Crystal	Case	Theory	Remark	Result
amorphous InGaZnO4 of low density (5.53 g/cm³)	O atom (neighbours In at 2.06 Å (which has 6 O), In at 2.12 Å (5 O), In at 2.13 Å (6 O); 3.21 Å from the defect) at an O vacancy (charge +1; the missing O was bonded to 3 In and 1 Ga; nearest metals In at 1.7 Å, Ga at 2.0 Å, In at 2.5 Å, In at 2.5 Å and Zn at 3.3 Å)	DFT (r2SCAN)	a learned potential made the glass; this form is never the stable one in HSE06	local s spin magnetization inside the PAW sphere 0.004 electrons; p component of the local spin magnetization in the PAW sphere 0.048 electrons
non-crystalline In–Ga–Zn oxide with [In]:[Ga]:[Zn] = 1:2:1	Ga atom (neighbours O at 1.87, 1.87, 1.88 and 1.93 Å; nearest metal Ga at 3.05 Å; 4.06 Å from the defect) at an O vacancy (charge +1; the missing O was bonded to 1 In and 2 Ga; nearest metals Ga at 1.7 Å, In at 2.0 Å, Ga at 2.4 Å, Zn at 2.7 Å and Ga at 3.6 Å)	LAK on r2SCAN geometries	a learned potential made the glass; this form is never the stable one in HSE06	local s spin magnetization inside the PAW sphere 0.003 electrons; p component of the local spin magnetization in the PAW sphere 0.003 electrons; l = 2 spin population in the atom's PAW augmentation sphere 0.001 electrons
amorphous In-Ga-Zn oxide (In:Ga:Zn = 2:1:2)	In atom (neighbours O at 2.06, 2.16, 2.17, 2.26, 2.32 and 2.55 Å; nearest metal Zn at 3.23 Å; 5.55 Å from the defect) at an O vacancy (charge +1; the missing O was bonded to 1 In, 1 Ga and 1 Zn; nearest metals In at 2.1 Å, Zn at 2.2 Å, Ga at 2.5 Å, Zn at 3.4 Å and Zn at 3.5 Å)	DFT (r2SCAN)	a learned potential made the glass; it may ionize in a larger cell; this form is never the stable one in HSE06	local s spin magnetization inside the PAW sphere 0.004 electrons; p component of the local spin magnetization in the PAW sphere 0.001 electrons; l = 2 spin population in the atom's PAW augmentation sphere 0.001 electrons
a-Ga-Zn-O (cation ratio Ga:Zn = 5:1)	Ga atom (neighbours O at 1.78, 1.85, 1.85 and 1.88 Å; nearest metal Zn at 2.99 Å; 3.89 Å from the defect) at an O vacancy (charge +1; the missing O was bonded to 3 Ga; nearest metals Ga at 1.6 Å, Ga at 2.0 Å, Ga at 2.1 Å, Zn at 3.1 Å and Ga at 3.1 Å)	HSE06 on r2SCAN geometries	a learned potential made the glass; this form is never the stable one in HSE06	local s spin magnetization inside the PAW sphere 0.002 electrons; p component of the local spin magnetization in the PAW sphere 0.002 electrons; l = 2 spin population in the atom's PAW augmentation sphere 0.001 electrons